DFT results

r²SCAN run on antifluorite sodium sulfide (Fm-3m) finished: electron band mass = 0.31 mₑ